Calculated properties

rearranged form of bare monoclinic HfO2(001), then modified (added HCl: 8.5 per nm²), recoil ejection of HCl from the surface, HCl given 0.1816 eV along the outward surface normal as one unit, without covalent bonds to the substrate, Cl the outermost atom, 1.06 nm² cell, T = 0 K, one MD run | r²SCAN molecular dynamics | max. HCl restoring force: 0.09 eV/Å | HCl height relative to its initial position at maximum force: 0.57 angstrom | angle between the HCl velocity and the surface normal at the moment of escape: 9 degrees | in-plane translational energy of HCl on leaving the surface: 0.00 eV | kinetic part of the HCl rovibrational energy at escape: 0.00 eV | substrate kinetic energy as HCl escapes from the surface: 0.00 eV